Calculated properties

Calculations on PdW3 (Pm-3n, no. 223) with PBEsol yield a frequency of the highest optical mode at Γ in the computed cell of 250.3 cm⁻¹, a Poisson's ratio (Hill) of 0.344, a polycrystalline P-wave velocity of 4.975 km s⁻¹, a polycrystalline shear wave velocity of 2.424 km s⁻¹ and a Debye temperature Θ_D from the average sound velocity of 325.9 K.
With PET-OMAD-S (machine-learned potential), we obtain for Au2CuRuLa4 (Pmm2, no. 25) a frequency of the highest optical mode at Γ in the computed cell of 142.8 cm⁻¹ and a ΔH_mix relative to La4RuCu3 (Pmm2) and La4RuAu3 (Pmm2) of 8.788 meV per atom.
With r2SCAN, we obtain for Hg2CdZn3O6 (Cm, no. 8) a frequency of the highest optical mode at Γ in the computed cell of 668.2 cm⁻¹ and a ΔH_mix relative to Cd2HgO3 (R-3m) and Zn2HgO3 (R-3m) of 21.16 meV per atom.
With PET-MAD-S 1.6 (machine-learned potential), we obtain for PbGeSn4S4TeSe (Cm, no. 8) a frequency of the highest optical mode at Γ in the computed cell of 244.9 cm⁻¹.
Calculations on Sn2Fe3MnF12 (C2, no. 5) with MACE-MPA-0 (machine-learned potential) yield a frequency of the highest optical mode at Γ in the computed cell of 377.2 cm⁻¹.
Calculations on Pb2Ge8Se3STe6 (Cm, no. 8) with PET-OMAD-S (machine-learned potential) yield a frequency of the highest optical mode at Γ in the computed cell of 230.3 cm⁻¹ and a ΔH_mix relative to PbGe4S2Te3 (Cm) and PbGe4Se2Te3 (Cm) of 1.361 meV per atom.
With PBEsol, we obtain for ZrCaGe2O7 (C2, no. 5) a frequency of the highest optical mode at Γ in the computed cell of 885.7 cm⁻¹.
With HISS, we obtain for RuFe2B3 (R32, no. 155) (remark: doubtful: the result may have an error that comes from the set-up or the analysis) a frequency of the highest optical mode at Γ in the computed cell of 756.9 cm⁻¹.
Calculations on Ti4CaSrBa2O12 (I4mm, no. 107) with SevenNet-0 (machine-learned potential) yield a frequency of the highest optical mode at Γ in the computed cell of 804.1 cm⁻¹.
With MACE-MPA-0 (machine-learned potential), we obtain for Ti2MgCaO6 (Pmn2_1, no. 31) a frequency of the highest optical mode at Γ in the computed cell of 789.8 cm⁻¹.
With PET-OMAD-S (machine-learned potential), we obtain for Ga6NSb2PAs2 (Pm, no. 6) a frequency of the highest optical mode at Γ in the computed cell of 515.3 cm⁻¹.
With HISS, we obtain for Li2UF8 (I4/mmm) a frequency of the highest optical mode at Γ in the computed cell of 631.9 cm⁻¹.
Calculations on Sn4Ga2In2Sr5Ba (C2, no. 5) with MACE-MPA-0 (machine-learned potential) yield a frequency of the highest optical mode at Γ in the computed cell of 186.1 cm⁻¹ and a ΔH_mix relative to Ba3InGaSn2 (Imm2) and Sr3InGaSn2 (Imm2) of 9.485 meV per atom.
Calculations on AgNi4Nb (F-43m, no. 216) with LDA yield a frequency of the highest optical mode at Γ in the computed cell of 421.2 cm⁻¹, a Poisson's ratio (Hill) of 0.304, a polycrystalline P-wave velocity of 6.178 km s⁻¹, a polycrystalline shear wave velocity of 3.277 km s⁻¹ and a Debye temperature Θ_D from the average sound velocity of 477.4 K.
Calculations on GaAlLa2O6 (P2_1/c, no. 14) with r2SCAN yield a frequency of the highest optical mode at Γ in the computed cell of 745.5 cm⁻¹ and a ΔH_mix relative to LaGaO3 (Pnma) and LaAlO3 (Pnma) of 4.150 meV per atom.
With MACE-MPA-0 (machine-learned potential), we obtain for InV5B2 (Immm, no. 71) a frequency of the highest optical mode at Γ in the computed cell of 451.4 cm⁻¹.
Calculations on Ru3Sr2BaO9 (R3m, no. 160) with SevenNet-0 (machine-learned potential) yield a frequency of the highest optical mode at Γ in the computed cell of 608.2 cm⁻¹.
Calculations on GeTeSe (P21/c) with PET-MAD-S 1.6+D3(BJ) (machine-learned potential) yield a frequency of the highest optical mode at Γ in the computed cell of 298.6 cm⁻¹.
Calculations on Fe5Ga3N (I4mm, no. 107) with SevenNet-0 (machine-learned potential) yield a frequency of the highest optical mode at Γ in the computed cell of 441.8 cm⁻¹.
Calculations on PbSn6GeSi4 (C222, no. 21) with GFN1-xTB (tight binding) yield a frequency of the highest optical mode at Γ in the computed cell of 345.7 cm⁻¹.
Calculations on MgHgGePbP4 (I-4, no. 82) with LDA yield a frequency of the highest optical mode at Γ in the computed cell of 370.3 cm⁻¹.
Calculations on Ga6Cu4FeMn (I4/mmm, no. 139) with r2SCAN (remark: doubtful) yield a frequency of the highest optical mode at Γ in the computed cell of 239.3 cm⁻¹.
With MACE-MPA-0 (machine-learned potential), we obtain for Ta2NbZrSiGe (Imm2, no. 44) a frequency of the highest optical mode at Γ in the computed cell of 355.8 cm⁻¹ and a ΔH_mix relative to ZrNbTa2Ge2 (P4mm) and ZrNbTa2Si2 (P4mm) of -1.200 meV per atom.
Calculations on BiSb2Au3F18 (Immm, no. 71) with PET-MAD-S 1.6 (machine-learned potential) yield a frequency of the highest optical mode at Γ in the computed cell of 658.0 cm⁻¹.
Calculations on Zn3MgS2Se2 (Pm, no. 6) with PBEsol yield a frequency of the highest optical mode at Γ in the computed cell of 353.9 cm⁻¹ and a ΔH_mix relative to Zn2SSe (Pmn21) and Mg2SSe (Pmn21) of 0.450 meV per atom.
With CHGNet 0.3.0 (machine-learned potential), we obtain for MnSc2FeO6 (R-3) (remark: not the ground state) a frequency of the highest optical mode at Γ in the computed cell of 487.4 cm⁻¹.
Calculations on Al6Fe2Cr3 (Immm, no. 71) with MACE-MPA-0 (machine-learned potential) yield a frequency of the highest optical mode at Γ in the computed cell of 288.3 cm⁻¹.
Calculations on HgCdTl4Se4 (P2/m, no. 10) with PET-MAD-S 1.6 (machine-learned potential) yield a frequency of the highest optical mode at Γ in the computed cell of 265.1 cm⁻¹ and a ΔH_mix relative to Tl2HgSe2 (Pbam) and Tl2CdSe2 (Pbam) of -0.056 meV per atom.
With MACE-MPA-0 (machine-learned potential), we obtain for InLu3S2O4 (P1, no. 1) a frequency of the highest optical mode at Γ in the computed cell of 571.1 cm⁻¹.
With SevenNet-0 (machine-learned potential), we obtain for SrSO2 (Aea2, no. 41) a frequency of the highest optical mode at Γ in the computed cell of 704.1 cm⁻¹.
Calculations on Pb4STe2Se (I4/mmm) with MACE-MPA-0 (machine-learned potential) yield a frequency of the highest optical mode at Γ in the computed cell of 199.7 cm⁻¹.
Calculations on In2GaScN4 (Pm, no. 6) with PBEsol yield a frequency of the highest optical mode at Γ in the computed cell of 625.6 cm⁻¹.